Relaxed structures from a DFT study of interstitial C at the Si core of the basal 90° Shockley partial in SiC (P63mc)

They can include metastable forms and reference structures, such as a clean host or a free molecule. Learned potentials proposed many of the starting structures, and made any amorphous part.

The defect in the dipole's cell (C449Si448), relaxed in r2SCAN:
897
Lattice="19.5304 -20.1947 -1.4829 17.7455 20.1947 1.5496 0 0 12.3107" pbc="T T T"
C 7.012 -2.979 -0.083
Si 5.334 -2.253 -0.1
C 19.1 -17.97 -0.022
Si 20.899 -17.346 -0.027
C 20.982 -15.452 -0.005
C 15.686 -15.422 0.001
Si 17.46 -14.8 0.002
Si 22.775 -14.827 -0.001
C 17.498 -12.907 0.019
C 22.814 -12.922 0.024
Si 15.735 -12.277 0.021
Si 21.041 -12.286 0.023
Si 26.388 -12.315 0.045
C 10.428 -10.416 0.028
C 15.735 -10.397 0.037
C 21.052 -10.391 0.04
C 26.398 -10.398 0.05
Si 13.963 -9.779 0.037
Si 19.272 -9.759 0.041
Si 24.619 -9.748 0.047
C 8.648 -7.951 0.007
Si 10.42 -7.356 0.039
C 31.809 -5.318 0.039
Si 6.935 -4.852 -0.031
Si 28.175 -4.573 0.041
C 33.721 -2.807 0.01
C 28.135 -2.61 -0.005
Si 31.935 -2.15 0.022
C 13.942 -7.9 0.053
C 19.251 -7.863 0.058
C 24.614 -7.832 0.058
C 29.973 -7.829 0.053
Si 15.697 -7.258 0.06
Si 21.023 -7.23 0.06
Si 26.399 -7.179 0.06
C 10.413 -5.507 0.062
C 15.646 -5.375 0.081
C 20.969 -5.338 0.076
C 26.381 -5.26 0.067
Si 12.14 -4.819 0.083
Si 17.394 -4.727 0.083
Si 22.74 -4.692 0.079
C 12.085 -2.934 0.129
C 17.28 -2.834 0.102
C 22.621 -2.797 0.096
Si 15.483 -2.219 0.116
Si 20.793 -2.185 0.096
Si 26.209 -2.079 0.084
C 15.257 -0.334 0.143
C 20.565 -0.302 0.107
Si 18.764 0.323 0.109
Si 23.989 0.373 0.117
Si 10.321 -2.408 0.155
C 25.737 -0.231 0.154
Si 13.429 0.278 0.193
C 9.898 -0.574 0.452
C 8.31 -0.559 1.101
C 29.599 -0.214 1.168
Si 7.891 -2.391 1.442
C 2.932 -0.318 1.419
Si 4.76 0.293 1.369
C 4.938 2.183 1.433
Si 6.778 2.767 1.44
Si 18.244 -17.333 1.52
C 23.656 -15.472 1.534
C 18.327 -15.441 1.537
Si 14.83 -14.777 1.543
Si 20.109 -14.812 1.538
Si 7.767 -7.349 1.539
C 7.78 -5.494 1.522
C 4.438 -2.875 1.451
Si 2.714 -2.214 1.456
Si 34.664 -2.188 1.539
Si 29.093 -1.994 1.531
C 34.878 -0.293 1.508
Si 36.681 0.332 1.513
Si 31.348 0.418 1.482
C 31.569 2.295 1.538
Si 33.351 2.886 1.536
C 6.819 4.675 1.495
Si 10.429 10.436 1.544
C 15.8 12.309 1.535
C 21.1 12.285 1.536
Si 17.584 12.932 1.531
Si 22.871 12.888 1.536
Si 12.24 12.975 1.534
C 17.645 14.824 1.512
C 22.909 14.764 1.514
Si 14.092 15.488 1.514
Si 19.435 15.452 1.505
C 19.555 17.349 1.476
Si 17.81 17.995 1.481
C 14.854 -12.895 1.559
C 20.15 -12.913 1.558
C 25.487 -12.947 1.577
Si 13.089 -12.272 1.559
Si 18.383 -12.282 1.561
Si 23.712 -12.295 1.568
C 13.087 -10.406 1.572
C 18.388 -10.393 1.577
C 23.725 -10.39 1.582
Si 11.312 -9.805 1.569
Si 16.613 -9.765 1.579
Si 21.943 -9.754 1.582
Si 27.291 -9.749 1.592
C 11.302 -7.944 1.579
C 16.589 -7.875 1.596
C 21.929 -7.85 1.596
C 27.295 -7.823 1.596
Si 13.054 -7.297 1.593
Si 18.353 -7.242 1.599
Si 23.708 -7.208 1.599
Si 29.08 -7.173 1.59
C 13.02 -5.424 1.618
C 18.297 -5.354 1.618
C 23.668 -5.308 1.614
C 29.09 -5.245 1.582
Si 9.543 -4.917 1.602
Si 14.753 -4.752 1.625
Si 20.056 -4.712 1.619
Si 30.916 -4.652 1.578
Si 25.452 -4.645 1.616
C 19.937 -2.819 1.636
C 30.969 -2.763 1.56
C 25.358 -2.741 1.636
Si 18.128 -2.201 1.642
Si 23.489 -2.152 1.637
Si 21.404 0.34 1.649
Si 26.555 0.481 1.645
C 10.51 2.084 1.647
C 15.936 2.201 1.642
C 21.239 2.232 1.625
C 26.412 2.359 1.606
Si 12.303 2.768 1.644
Si 17.698 2.837 1.629
Si 22.974 2.883 1.618
Si 28.154 2.957 1.555
C 12.236 4.671 1.601
C 17.613 4.726 1.603
C 22.915 4.766 1.598
C 28.177 4.829 1.565
Si 8.626 5.286 1.561
Si 14.02 5.33 1.599
Si 19.376 5.366 1.598
Si 24.658 5.437 1.587
Si 29.94 5.438 1.557
C 8.635 7.217 1.555
C 13.991 7.238 1.577
C 19.338 7.259 1.579
C 24.639 7.305 1.576
C 29.95 7.311 1.57
Si 12.203 7.863 1.569
Si 17.557 7.88 1.575
Si 22.866 7.898 1.576
Si 28.179 7.921 1.571
C 12.206 9.775 1.552
C 17.55 9.771 1.557
C 22.855 9.769 1.562
Si 15.775 10.407 1.552
Si 21.087 10.399 1.555
Si 26.397 10.381 1.567
C 9.558 -3.087 1.666
C 14.653 -2.859 1.654
Si 12.869 -2.26 1.677
C 17.921 -0.315 1.655
C 23.192 -0.276 1.664
Si 16.107 0.309 1.673
C 12.578 -0.378 1.759
C 28.221 -0.148 1.892
Si 10.706 0.185 1.89
Si 7.492 0.207 2.749
C 5.62 -0.36 2.879
Si 6.935 -4.852 3.046
C 7.012 -2.979 2.994
Si 5.334 -2.253 2.977
C 32.236 -0.263 3.004
Si 2.074 0.321 2.967
Si 34.037 0.346 3.039
C 7.685 2.105 2.969
C 2.24 2.213 2.989
Si 4.055 2.826 2.981
Si 5.93 5.332 3.035
C 20.29 14.808 3.048
Si 22.07 15.423 3.044
Si 16.777 15.465 3.047
C 16.894 17.363 3.024
C 19.104 -17.97 3.055
Si 20.902 -17.346 3.051
C 20.983 -15.451 3.073
C 15.689 -15.424 3.079
Si 17.464 -14.8 3.08
Si 22.776 -14.827 3.077
C 17.498 -12.907 3.097
C 22.814 -12.922 3.101
Si 15.735 -12.276 3.099
Si 21.042 -12.286 3.101
Si 26.388 -12.316 3.123
C 10.427 -10.413 3.105
C 15.735 -10.397 3.115
C 21.052 -10.39 3.117
C 26.398 -10.399 3.128
Si 13.962 -9.779 3.114
Si 19.273 -9.759 3.119
Si 24.619 -9.749 3.124
C 8.648 -7.949 3.084
C 13.941 -7.9 3.13
C 19.252 -7.862 3.135
C 24.615 -7.833 3.136
C 29.974 -7.833 3.13
Si 10.42 -7.356 3.117
Si 15.697 -7.258 3.137
Si 21.024 -7.229 3.138
Si 26.399 -7.182 3.138
C 10.413 -5.507 3.14
C 26.386 -5.264 3.149
C 31.815 -5.329 3.113
Si 28.192 -4.603 3.136
C 33.735 -2.813 3.085
C 28.182 -2.671 3.137
Si 31.958 -2.162 3.062
C 34.203 2.239 3.068
C 28.994 2.411 3.14
Si 9.544 2.692 3.138
Si 30.764 2.944 3.092
Si 25.557 2.977 3.135
C 9.527 4.625 3.118
C 14.934 4.709 3.143
C 20.273 4.739 3.141
C 25.54 4.837 3.123
C 30.807 4.815 3.099
Si 11.319 5.295 3.131
Si 16.708 5.353 3.138
Si 22.027 5.385 3.135
Si 27.297 5.465 3.098
C 11.31 7.218 3.11
C 16.67 7.251 3.117
C 21.994 7.271 3.118
C 27.294 7.326 3.107
Si 9.53 7.863 3.094
Si 14.884 7.872 3.113
Si 20.218 7.885 3.115
Si 25.518 7.915 3.112
C 9.536 9.785 3.083
C 14.882 9.77 3.094
C 20.206 9.769 3.097
C 25.511 9.775 3.107
Si 13.105 10.414 3.088
Si 18.437 10.404 3.092
Si 23.737 10.388 3.098
C 13.127 12.324 3.073
C 18.458 12.3 3.073
C 23.739 12.261 3.08
Si 14.919 12.944 3.07
Si 20.234 12.919 3.07
C 14.975 14.84 3.053
C 15.645 -5.375 3.159
C 20.972 -5.337 3.154
Si 12.14 -4.819 3.161
Si 17.394 -4.727 3.16
Si 22.743 -4.69 3.157
C 12.085 -2.934 3.207
C 17.279 -2.835 3.18
C 22.628 -2.794 3.177
Si 10.321 -2.407 3.233
Si 15.483 -2.219 3.194
Si 20.798 -2.185 3.177
Si 26.259 -2.07 3.167
C 15.255 -0.334 3.221
C 20.58 -0.301 3.195
C 25.824 -0.199 3.225
Si 18.771 0.324 3.192
Si 24.035 0.38 3.196
C 13.245 2.17 3.195
C 18.603 2.216 3.171
C 23.854 2.269 3.158
Si 15.018 2.817 3.177
Si 20.354 2.853 3.163
Si 13.428 0.278 3.271
Si 28.699 0.619 3.421
C 9.897 -0.574 3.529
C 8.31 -0.558 4.179
Si 4.759 0.293 4.447
C 4.438 -2.875 4.528
Si 7.891 -2.391 4.52
Si 2.714 -2.214 4.534
C 2.932 -0.318 4.496
C 4.938 2.183 4.511
Si 6.778 2.767 4.517
C 18.008 19.891 4.532
Si 18.251 -17.332 4.6
C 23.656 -15.471 4.612
C 18.329 -15.44 4.615
Si 14.832 -14.778 4.62
Si 20.111 -14.811 4.616
C 14.854 -12.896 4.636
C 20.151 -12.912 4.636
Si 13.09 -12.268 4.639
Si 18.383 -12.282 4.638
Si 23.712 -12.295 4.646
Si 11.312 -9.804 4.647
Si 7.766 -7.348 4.617
C 7.78 -5.493 4.6
C 31.025 -2.785 4.633
Si 34.672 -2.189 4.615
Si 29.241 -2.112 4.619
C 29.776 -0.254 4.573
C 34.885 -0.293 4.586
Si 36.688 0.332 4.59
Si 31.506 0.372 4.569
C 31.597 2.268 4.616
Si 33.371 2.883 4.614
C 6.819 4.675 4.572
C 28.17 4.9 4.65
Si 8.626 5.286 4.638
Si 29.945 5.461 4.635
C 8.635 7.217 4.633
C 29.953 7.326 4.648
Si 12.204 7.862 4.646
Si 28.177 7.925 4.648
C 12.207 9.774 4.629
C 17.55 9.771 4.634
C 22.855 9.769 4.639
Si 10.43 10.434 4.621
Si 15.775 10.406 4.629
Si 21.087 10.399 4.633
Si 26.396 10.383 4.645
C 15.8 12.308 4.611
C 21.099 12.285 4.613
Si 17.584 12.931 4.608
Si 22.871 12.889 4.614
Si 12.243 12.968 4.609
C 17.645 14.824 4.589
C 22.909 14.765 4.591
Si 14.097 15.482 4.589
Si 19.435 15.452 4.582
C 19.555 17.349 4.552
Si 17.811 17.994 4.556
C 25.488 -12.947 4.655
C 13.087 -10.403 4.651
C 18.388 -10.393 4.655
C 23.725 -10.39 4.66
Si 16.613 -9.764 4.657
Si 21.943 -9.753 4.66
Si 27.291 -9.751 4.67
C 11.302 -7.944 4.656
C 16.589 -7.875 4.674
C 21.93 -7.849 4.674
C 27.298 -7.825 4.675
Si 13.054 -7.297 4.671
Si 18.353 -7.242 4.677
Si 23.71 -7.207 4.676
Si 29.086 -7.187 4.673
C 13.02 -5.424 4.696
C 18.297 -5.355 4.695
C 23.671 -5.306 4.691
C 29.107 -5.267 4.67
Si 9.543 -4.917 4.68
Si 14.753 -4.752 4.702
Si 20.056 -4.713 4.696
Si 30.938 -4.683 4.653
Si 25.455 -4.64 4.69
C 9.558 -3.087 4.744
C 14.652 -2.86 4.731
C 19.936 -2.82 4.713
C 25.369 -2.732 4.713
Si 18.127 -2.202 4.719
Si 23.505 -2.154 4.716
C 17.921 -0.317 4.732
Si 21.433 0.342 4.732
Si 26.622 0.601 4.739
C 10.509 2.084 4.725
C 15.937 2.201 4.72
C 21.25 2.232 4.705
C 26.404 2.441 4.696
Si 12.303 2.768 4.721
Si 17.699 2.838 4.706
Si 22.985 2.883 4.697
Si 28.138 3.073 4.651
C 12.236 4.671 4.679
C 17.613 4.726 4.681
C 22.92 4.766 4.677
Si 14.019 5.33 4.677
Si 19.377 5.367 4.675
Si 24.661 5.437 4.666
C 13.991 7.238 4.654
C 19.338 7.259 4.656
C 24.642 7.306 4.654
Si 17.557 7.88 4.653
Si 22.867 7.898 4.653
Si 12.868 -2.26 4.755
C 12.577 -0.378 4.837
C 23.254 -0.271 4.752
Si 16.107 0.309 4.75
Si 10.705 0.185 4.968
Si 7.492 0.207 5.827
C 5.62 -0.36 5.957
Si 2.075 0.321 6.045
Si 28.983 0.553 5.994
C 7.685 2.105 6.047
C 19.107 -17.97 6.136
Si 20.903 -17.345 6.13
Si 6.935 -4.851 6.124
C 7.012 -2.978 6.072
Si 5.333 -2.253 6.055
C 32.293 -0.273 6.118
Si 34.071 0.344 6.137
C 2.241 2.213 6.067
C 34.214 2.238 6.15
Si 4.056 2.826 6.059
Si 5.93 5.332 6.113
Si 14.92 12.941 6.148
Si 20.233 12.92 6.148
C 14.978 14.837 6.13
C 20.289 14.808 6.126
Si 22.07 15.423 6.121
Si 16.779 15.464 6.125
C 16.899 17.362 6.102
C 20.984 -15.451 6.151
C 15.688 -15.425 6.155
Si 17.463 -14.801 6.157
Si 22.776 -14.827 6.155
C 17.498 -12.908 6.174
C 22.814 -12.921 6.179
Si 15.736 -12.276 6.177
Si 21.042 -12.286 6.179
Si 26.388 -12.316 6.201
C 10.428 -10.41 6.185
C 15.735 -10.397 6.192
C 21.052 -10.39 6.195
C 26.399 -10.399 6.206
Si 13.963 -9.778 6.193
Si 19.273 -9.759 6.197
Si 24.62 -9.748 6.202
C 8.648 -7.949 6.162
C 13.941 -7.9 6.208
C 19.251 -7.863 6.213
C 24.617 -7.831 6.213
C 29.977 -7.837 6.213
Si 10.42 -7.356 6.195
Si 15.697 -7.258 6.215
Si 21.024 -7.229 6.215
Si 26.402 -7.181 6.214
C 10.413 -5.507 6.218
C 15.645 -5.375 6.237
C 20.971 -5.337 6.231
C 26.39 -5.258 6.223
C 31.822 -5.328 6.197
Si 12.139 -4.819 6.239
Si 17.393 -4.728 6.238
Si 22.742 -4.69 6.232
Si 28.193 -4.597 6.198
C 22.627 -2.796 6.248
C 33.751 -2.82 6.166
C 28.197 -2.624 6.176
Si 31.988 -2.164 6.159
Si 26.272 -2.079 6.244
C 18.605 2.216 6.247
C 23.868 2.27 6.244
C 28.985 2.388 6.158
Si 9.544 2.692 6.216
Si 20.356 2.853 6.239
Si 30.774 2.944 6.153
Si 25.559 2.992 6.241
C 9.527 4.625 6.195
C 14.934 4.709 6.221
C 20.274 4.739 6.217
C 25.54 4.849 6.214
C 30.804 4.814 6.168
Si 11.32 5.295 6.209
Si 16.708 5.353 6.215
Si 22.028 5.386 6.212
Si 27.29 5.489 6.189
C 11.31 7.218 6.187
C 16.67 7.251 6.194
C 21.994 7.271 6.195
C 27.29 7.342 6.19
Si 9.53 7.863 6.172
Si 14.884 7.871 6.19
Si 20.218 7.886 6.192
Si 25.514 7.921 6.192
C 9.537 9.784 6.162
C 14.882 9.77 6.172
C 20.206 9.769 6.175
C 25.508 9.779 6.185
Si 13.105 10.412 6.166
Si 18.437 10.404 6.17
Si 23.735 10.39 6.176
C 13.128 12.323 6.152
C 18.457 12.3 6.15
C 23.738 12.262 6.158
C 12.084 -2.934 6.284
C 17.277 -2.836 6.256
Si 10.321 -2.407 6.311
Si 15.482 -2.219 6.271
Si 20.798 -2.188 6.25
C 15.254 -0.334 6.298
C 20.586 -0.303 6.263
C 25.998 -0.187 6.346
Si 13.427 0.278 6.348
Si 18.773 0.323 6.265
Si 24.103 0.391 6.289
C 13.244 2.17 6.272
Si 15.018 2.817 6.254
C 9.897 -0.574 6.607
C 8.31 -0.558 7.257
C 29.64 -0.206 7.529
Si 4.759 0.293 7.525
C 4.438 -2.875 7.607
Si 7.891 -2.391 7.598
Si 2.713 -2.214 7.613
C 2.931 -0.318 7.576
Si 31.449 0.383 7.626
C 4.938 2.184 7.589
Si 6.777 2.767 7.595
C 19.557 17.349 7.631
Si 17.813 17.994 7.635
C 18.01 19.891 7.612
Si 18.245 -17.333 7.677
C 23.656 -15.472 7.69
C 18.327 -15.441 7.693
Si 14.832 -14.776 7.698
Si 20.11 -14.812 7.694
C 14.856 -12.894 7.713
C 20.15 -12.913 7.713
C 25.487 -12.946 7.733
Si 13.09 -12.27 7.716
Si 18.382 -12.283 7.716
Si 23.712 -12.295 7.723
C 13.087 -10.405 7.729
C 18.388 -10.394 7.732
C 23.725 -10.39 7.737
Si 11.312 -9.805 7.727
Si 16.613 -9.765 7.735
Si 21.943 -9.754 7.737
Si 27.292 -9.75 7.748
C 11.302 -7.944 7.735
Si 7.766 -7.348 7.695
Si 13.054 -7.297 7.749
Si 29.084 -7.179 7.748
C 7.78 -5.493 7.678
C 29.099 -5.245 7.741
Si 30.931 -4.669 7.731
C 31.01 -2.765 7.707
Si 34.678 -2.19 7.7
Si 29.219 -2.074 7.685
C 34.902 -0.295 7.677
Si 36.696 0.332 7.676
C 31.587 2.273 7.682
Si 33.366 2.882 7.688
Si 28.153 3.035 7.719
C 6.819 4.675 7.651
C 28.173 4.878 7.711
Si 8.626 5.286 7.716
Si 24.656 5.443 7.749
Si 29.945 5.456 7.713
C 8.635 7.217 7.71
C 13.992 7.237 7.732
C 19.338 7.259 7.733
C 24.638 7.31 7.734
C 29.952 7.323 7.724
Si 12.204 7.861 7.725
Si 17.557 7.88 7.73
Si 22.865 7.9 7.732
Si 28.178 7.929 7.729
C 12.208 9.773 7.708
C 17.55 9.771 7.712
C 22.854 9.771 7.717
Si 10.431 10.431 7.702
Si 15.776 10.406 7.708
Si 21.086 10.4 7.711
Si 26.396 10.384 7.723
C 15.8 12.308 7.69
C 21.099 12.285 7.691
Si 17.584 12.931 7.686
Si 22.87 12.889 7.692
Si 12.246 12.965 7.691
C 17.646 14.823 7.667
C 22.908 14.765 7.669
Si 14.107 15.477 7.67
Si 19.436 15.452 7.661
C 16.588 -7.875 7.751
C 21.93 -7.849 7.752
C 27.298 -7.822 7.752
Si 18.353 -7.243 7.754
Si 23.71 -7.208 7.754
C 13.02 -5.424 7.774
C 18.296 -5.355 7.772
C 23.67 -5.307 7.766
Si 9.543 -4.917 7.758
Si 14.753 -4.752 7.78
Si 20.055 -4.714 7.772
Si 25.453 -4.642 7.764
C 9.558 -3.087 7.821
C 14.652 -2.86 7.809
C 19.935 -2.821 7.786
C 25.367 -2.733 7.777
Si 12.868 -2.26 7.833
Si 18.126 -2.202 7.794
Si 23.499 -2.156 7.785
C 17.919 -0.317 7.804
C 23.257 -0.274 7.808
Si 16.106 0.309 7.825
Si 21.433 0.342 7.795
C 10.509 2.084 7.803
C 15.937 2.201 7.796
C 21.248 2.232 7.78
C 26.421 2.404 7.782
Si 12.303 2.768 7.799
Si 17.699 2.838 7.782
Si 22.982 2.882 7.78
C 12.236 4.671 7.757
C 17.613 4.726 7.757
C 22.917 4.765 7.754
Si 14.02 5.33 7.754
Si 19.376 5.367 7.752
C 12.577 -0.378 7.914
Si 10.705 0.185 8.046
Si 26.647 0.564 8.004
Si 7.492 0.207 8.905
C 5.62 -0.36 9.035
Si 28.828 0.562 8.997
Si 5.334 -2.253 9.133
Si 2.075 0.321 9.127
C 7.685 2.105 9.124
C 2.241 2.213 9.147
Si 4.055 2.826 9.137
C 19.099 -17.97 9.214
Si 20.899 -17.346 9.208
C 20.982 -15.452 9.229
C 15.686 -15.425 9.233
Si 17.46 -14.802 9.235
Si 22.775 -14.827 9.233
C 8.648 -7.95 9.24
Si 6.935 -4.852 9.202
C 7.012 -2.979 9.15
C 33.739 -2.814 9.242
C 28.17 -2.605 9.241
Si 31.971 -2.156 9.24
C 32.252 -0.268 9.174
Si 34.046 0.347 9.205
C 34.205 2.239 9.225
C 29.006 2.407 9.223
Si 30.766 2.947 9.228
C 30.811 4.819 9.244
Si 5.93 5.332 9.191
C 9.537 9.784 9.24
C 14.883 9.77 9.25
Si 13.105 10.413 9.245
Si 18.437 10.404 9.248
C 13.129 12.323 9.233
C 18.457 12.3 9.229
C 23.739 12.262 9.236
Si 14.921 12.941 9.228
Si 20.233 12.92 9.226
C 14.98 14.837 9.212
C 20.289 14.808 9.205
Si 22.07 15.423 9.199
Si 16.782 15.463 9.204
C 16.902 17.36 9.182
C 17.498 -12.908 9.252
C 22.814 -12.922 9.257
Si 15.735 -12.276 9.255
Si 21.041 -12.286 9.256
Si 26.388 -12.316 9.279
C 10.427 -10.416 9.263
C 15.735 -10.397 9.27
C 21.052 -10.391 9.272
C 26.399 -10.398 9.283
Si 13.962 -9.779 9.271
Si 19.272 -9.76 9.274
Si 24.619 -9.748 9.28
C 13.941 -7.901 9.286
C 19.251 -7.863 9.29
C 24.616 -7.831 9.291
C 29.974 -7.83 9.289
Si 10.42 -7.356 9.273
Si 15.697 -7.259 9.293
Si 21.023 -7.23 9.293
Si 26.4 -7.179 9.292
C 10.413 -5.507 9.295
C 15.645 -5.375 9.314
C 20.97 -5.338 9.307
C 26.384 -5.257 9.299
C 31.815 -5.32 9.273
Si 12.14 -4.819 9.316
Si 17.393 -4.727 9.315
Si 22.74 -4.692 9.308
Si 28.181 -4.581 9.274
C 17.279 -2.835 9.334
C 22.622 -2.797 9.319
Si 15.482 -2.219 9.349
Si 20.794 -2.186 9.324
Si 26.223 -2.078 9.332
C 20.577 -0.302 9.328
Si 18.769 0.323 9.336
C 13.244 2.17 9.35
C 18.602 2.216 9.322
C 23.857 2.264 9.322
Si 9.544 2.692 9.294
Si 15.018 2.817 9.331
Si 20.352 2.853 9.315
Si 25.556 2.982 9.317
C 9.527 4.625 9.273
C 14.934 4.709 9.298
C 20.272 4.739 9.294
C 25.538 4.842 9.287
Si 11.32 5.295 9.287
Si 16.708 5.353 9.293
Si 22.025 5.386 9.29
Si 27.294 5.473 9.261
C 11.31 7.218 9.265
C 16.67 7.251 9.272
C 21.993 7.271 9.273
C 27.292 7.332 9.264
Si 9.53 7.863 9.251
Si 14.884 7.871 9.268
Si 20.217 7.886 9.27
Si 25.516 7.918 9.27
C 20.206 9.769 9.253
C 25.51 9.777 9.263
Si 23.736 10.389 9.254
C 12.085 -2.934 9.362
Si 10.321 -2.407 9.389
C 15.255 -0.334 9.374
Si 13.428 0.278 9.425
Si 24.038 0.372 9.379
C 25.825 -0.223 9.456
C 9.898 -0.574 9.685
C 8.31 -0.558 10.334
C 29.627 -0.202 10.512
Si 4.76 0.293 10.603
C 4.438 -2.875 10.684
Si 7.891 -2.391 10.675
Si 2.714 -2.214 10.69
C 2.934 -0.318 10.654
Si 31.407 0.381 10.692
C 4.938 2.183 10.667
Si 6.778 2.767 10.673
C 6.819 4.675 10.728
C 17.645 14.824 10.747
C 22.909 14.765 10.747
Si 14.101 15.482 10.748
Si 19.435 15.452 10.739
C 19.556 17.349 10.71
Si 17.812 17.995 10.716
C 18.01 19.891 10.697
Si 18.238 -17.334 10.755
C 23.656 -15.472 10.767
C 18.324 -15.442 10.771
Si 14.828 -14.779 10.775
Si 20.108 -14.813 10.771
C 14.854 -12.896 10.791
C 20.15 -12.913 10.791
C 25.487 -12.946 10.81
Si 13.089 -12.275 10.794
Si 18.382 -12.282 10.794
Si 23.712 -12.295 10.801
C 13.087 -10.408 10.807
C 18.388 -10.394 10.81
C 23.725 -10.39 10.815
Si 11.313 -9.806 10.803
Si 16.613 -9.765 10.812
Si 21.942 -9.755 10.815
Si 27.291 -9.748 10.825
C 11.302 -7.945 10.812
C 16.589 -7.875 10.829
C 21.927 -7.851 10.829
C 27.295 -7.82 10.829
Si 7.767 -7.349 10.772
Si 13.054 -7.298 10.827
Si 18.353 -7.242 10.832
Si 23.706 -7.21 10.832
Si 29.08 -7.173 10.825
C 7.78 -5.494 10.755
C 23.663 -5.312 10.844
C 29.091 -5.239 10.815
Si 9.543 -4.917 10.835
Si 30.922 -4.661 10.81
Si 25.443 -4.649 10.845
C 30.993 -2.759 10.785
Si 34.662 -2.187 10.78
Si 29.201 -2.053 10.753
C 34.87 -0.291 10.755
Si 36.679 0.332 10.754
C 31.581 2.273 10.757
C 26.416 2.396 10.847
Si 33.356 2.88 10.766
Si 28.152 3.027 10.778
C 12.236 4.671 10.835
C 17.612 4.726 10.835
C 22.915 4.767 10.831
C 28.174 4.872 10.788
Si 8.626 5.286 10.794
Si 14.02 5.33 10.832
Si 19.376 5.366 10.83
Si 24.658 5.437 10.825
Si 29.945 5.451 10.788
C 8.635 7.217 10.788
C 13.991 7.238 10.81
C 19.337 7.259 10.811
C 24.64 7.305 10.811
C 29.952 7.32 10.801
Si 12.203 7.862 10.802
Si 17.557 7.88 10.808
Si 22.866 7.898 10.809
Si 28.178 7.92 10.807
C 12.207 9.775 10.786
C 17.55 9.771 10.79
C 22.855 9.769 10.795
Si 10.43 10.435 10.779
Si 15.776 10.407 10.786
Si 21.087 10.399 10.789
Si 26.397 10.382 10.801
C 15.801 12.308 10.769
C 21.099 12.285 10.769
Si 17.584 12.931 10.765
Si 22.871 12.889 10.77
Si 12.243 12.971 10.769
C 13.02 -5.424 10.851
C 18.297 -5.354 10.85
Si 14.753 -4.752 10.858
Si 20.056 -4.713 10.851
C 9.558 -3.087 10.899
C 14.653 -2.859 10.887
C 19.937 -2.819 10.865
C 25.338 -2.753 10.857
Si 12.869 -2.26 10.91
Si 18.128 -2.201 10.872
Si 23.479 -2.156 10.864
C 17.921 -0.315 10.881
C 23.18 -0.279 10.887
Si 16.107 0.309 10.902
Si 21.398 0.339 10.874
C 10.51 2.084 10.88
C 15.936 2.201 10.874
C 21.238 2.232 10.857
Si 12.303 2.768 10.877
Si 17.698 2.837 10.86
Si 22.974 2.883 10.854
C 12.578 -0.378 10.992
Si 26.596 0.541 11.033
Si 10.706 0.185 11.123
Si 7.493 0.207 11.982
Si 28.827 0.546 11.978
C 5.621 -0.36 12.113
Si 2.073 0.321 12.201
C 7.685 2.105 12.202
C 2.24 2.212 12.223
Si 4.055 2.826 12.214
C 32.197 -0.256 12.268
Si 34.011 0.347 12.289
C 34.194 2.239 12.306
C 28.993 2.382 12.292
Si 30.754 2.939 12.302
C 30.806 4.813 12.321
Si 5.929 5.332 12.268
Si 27.299 5.454 12.343
C 11.31 7.218 12.343
C 16.67 7.251 12.35
C 27.295 7.319 12.345
Si 9.53 7.864 12.328
Si 14.884 7.872 12.346
Si 20.217 7.885 12.347
Si 25.519 7.913 12.348
C 9.536 9.786 12.317
C 14.882 9.771 12.328
C 20.206 9.769 12.33
C 25.511 9.773 12.34
Si 13.104 10.415 12.323
Si 18.437 10.404 12.326
Si 23.737 10.387 12.331
C 13.127 12.326 12.309
C 18.458 12.299 12.307
C 23.74 12.26 12.313
Si 14.919 12.944 12.305
Si 20.234 12.919 12.304
C 14.975 14.841 12.29
C 20.29 14.808 12.282
Si 22.07 15.423 12.277
Si 16.777 15.465 12.282
C 16.892 17.364 12.26
C 13.245 2.17 12.428
C 18.599 2.216 12.402
C 23.848 2.267 12.393
Si 9.544 2.692 12.372
Si 15.018 2.817 12.409
Si 20.349 2.853 12.394
Si 25.557 2.971 12.387
C 9.527 4.625 12.351
C 14.934 4.709 12.376
C 20.271 4.74 12.372
C 25.539 4.833 12.363
Si 11.32 5.295 12.364
Si 16.708 5.353 12.371
Si 22.025 5.386 12.367
C 21.993 7.271 12.35
C 18.007 19.891 13.769
